crystal; symmetry; case; functional; remark; smallest-magnitude principal value of the ¹⁴N hyperfine tensor [MHz]; principal component of A(¹⁴N) with the second-largest magnitude [MHz]; largest-magnitude principal value of the ¹⁴N hyperfine tensor [MHz]; core polarisation term of the ¹⁴N isotropic HFCC [MHz]
wurtzite AlN; P63mc; Ta on Al's site, charge 0, spin 1, about C3v symmetry, nucleus: N with 4 Al at 1.92 to 1.97 Å and 1 Ta at 2.65 Å, 2.65 Å from the atom with the most spin; HSE06 hybrid DFT; -; -0.27; -0.27; -1.60; -0.15
β-Si₃N₄; -; Pd on the Si site, charge 0, spin 1, about C1 symmetry, nucleus: N with 2 Si at 1.72 to 1.73 Å and 1 Pd at 1.98 Å, 1.98 Å from the atom with the most spin; HSE06 hybrid DFT; the ground state is unsure; 3.23; 4.51; 13.8; -3.44
wurtzite GaN; -; W on the Ga site, charge +1, spin 1, about C3v symmetry, nucleus: N with 4 Ga at 1.94 to 1.95 Å, 4.99 Å from the atom with the most spin, mean of 3 alike; HSE06 hybrid DFT; -; 0.81; 0.82; 1.19; -0.07
h-BN; P6₃/mmc, hexagonal; vacancy–Be complex (V_B–Be_B), at the measured lattice, charge -1, spin 1/2, about C1 symmetry, nucleus: N with 1 B at 1.44 Å, 1 N at 1.59 Å and 1 Be at 1.75 Å, 2.66 Å from the atom with the most spin; HSE06 hybrid DFT; -; 13.3; 13.4; 19.4; -1.64